Calculated properties

clean β-Si₃N₄(0001) slab, O atom (in C4H10AlO; bonded to C and Al, and to Si of the surface) of the adsorbed product of the step AlMe2(OiPr) → AlMe(OiPr)* + Me*, adsorbed at a surface density of 0.67 × 10¹⁴ per cm² | HSE06 ΔSCF on r2SCAN+rVV10 geometries (remark: its lab check passed, but had no case like this; the surface is metastable, as it has a lower form; the product may have lower forms) | binding energy E_b of the oxygen 1s level with respect to the vacuum level of the surface without adsorbates (calibrated to one measured line) 538.33 eV
fluorinated (1̄11) surface of monoclinic HfO₂ with 18.3 F atoms per nm², O atom (bonded to O, and to Hf of the surface) of intact adsorbed O3, adsorbed at a surface density of 0.76 × 10¹⁴ per cm² | PBEsol ΔSCF on r2SCAN+rVV10 geometries (remark: its lab check passed, but had no case like this; the surface is metastable, as it has a lower form; less sure, as electrons probably drifted into a level that the hole pulls down) | binding energy E_b of the oxygen 1s level with respect to the vacuum level of the surface without adsorbates (calibrated to one measured line) 540.17 eV | O 1s CLS relative to the substrate component 2.34 eV
α-cristobalite SiO₂(101) surface with 4.9 single silanol groups per nm², surface O atom (bonded to Si, and to Ru of the adsorbate; accepting an H bond from O; 0.5 Å below the adsorbate-free surface's top heavy atom) beside the adsorbed product of the step O-Ru(EtCp)* + O3 → O-Ru(EtCpO3)* (earlier: Ru(EtCp)(dmpd) binds at O-H and loses dmpd as Hdmpd; dmpd = 2,4-dimethylpentadienyl), adsorbed at a surface density of 0.61 × 10¹⁴ per cm² | PBEsol ΔSCF on r2SCAN+rVV10 geometries (remark: its lab check passed, but had no case like this; the product may have lower forms) | binding energy E_b of the oxygen 1s level with respect to the vacuum level of the surface without adsorbates (calibrated to one measured line) 536.27 eV | O 1s CLS relative to the substrate component -1.67 eV
surface-hydroxylated bixbyite-structured In₂O₃(111) bearing 3.4 bridge-bonded OH per nm², surface O atom (bonded to In, and to W of the adsorbate; 0.6 Å above the adsorbate-free surface's top heavy atom) beside the adsorbed product of the step O-H* + WF6 → O-WF5* + HF, adsorbed at a surface density of 0.56 × 10¹⁴ per cm² | PBEsol ΔSCF on r2SCAN+rVV10 geometries (remark: its lab check passed, but had no case like this; the product may have lower forms; less sure, as electrons probably drifted into a level that the hole pulls down) | binding energy E_b of the oxygen 1s level with respect to the vacuum level of the surface without adsorbates (calibrated to one measured line) 536.26 eV | O 1s CLS relative to the substrate component 2.20 eV
hydroxylated (001) surface of anatase TiO₂ with 4.7 terminal OH groups per nm², surface O atom (bonded to Ti, and to Ti of the adsorbate; level with the adsorbate-free surface's top heavy atom; one of 2 alike) beside the adsorbed product of the step O-H* + O-TiBr3* → (O)2TiBr2* + HBr (earlier: TiBr4 binds at O-H and loses Br as HBr), adsorbed at a surface density of 0.78 × 10¹⁴ per cm² | PBEsol ΔSCF on r2SCAN+rVV10 geometries (remark: its lab check passed, but had no case like this; the real surface's full reconstruction is left out; the product may have lower forms) | binding energy E_b of the oxygen 1s level with respect to the vacuum level of the surface without adsorbates (calibrated to one measured line) 536.06 eV | O 1s CLS relative to the substrate component 0.37 eV
amorphous InGaZnO₄ surface with OH at an areal density of 6.9 nm⁻², surface O atom (bonded to Ga and In, and to Al of the adsorbate; 1.2 Å below the adsorbate-free surface's top heavy atom) beside the adsorbed product of the step O-H* + O-AlEt2* → (O)2AlEt* + C2H6 (earlier: AlEt3 monomer binds at O-H and loses Et as C2H6), adsorbed at a surface density of 0.86 × 10¹⁴ per cm² | PBEsol ΔSCF on r2SCAN+rVV10 geometries (remark: its lab check passed, but had no case like this; one small patch, and a learned potential made the glass; the surface is metastable, as it has a lower form; the product may have lower forms) | binding energy E_b of the oxygen 1s level with respect to the vacuum level of the surface without adsorbates (calibrated to one measured line) 535.35 eV | O 1s CLS relative to the substrate component 0.71 eV
hydroxylated (010) surface of β-Ga₂O₃ with OH densities of 5.8 nm⁻² (terminal) and 5.8 nm⁻² (bridging), surface O atom (bonded to H and Ga, and to Ti of the adsorbate; accepting an H bond from O, donating an H bond to O; 0.6 Å below the adsorbate-free surface's top heavy atom) beside the adsorbed product of the step O-H* + Ti(NMe2)4 → O-Ti(NMe2)3* + HNMe2, adsorbed at a surface density of 0.73 × 10¹⁴ per cm² | PBEsol ΔSCF on r2SCAN+rVV10 geometries (remark: its lab check passed, but had no case like this; the product may have lower forms) | binding energy E_b of the oxygen 1s level with respect to the vacuum level of the surface without adsorbates (calibrated to one measured line) 536.38 eV | O 1s CLS relative to the substrate component 0.61 eV
clean (110) surface of GaAs, O atom (bonded to H and O) of intact adsorbed H2O2, adsorbed at a surface density of 0.74 × 10¹⁴ per cm² | r2SCAN ΔSCF on r2SCAN+rVV10 geometries (remark: its lab check passed, but had no case like this; at best metastable, as a reacted form is lower; less sure, as electrons probably drifted into a level that the hole pulls down) | binding energy E_b of the oxygen 1s level with respect to the vacuum level of the surface without adsorbates (calibrated to one measured line) 537.73 eV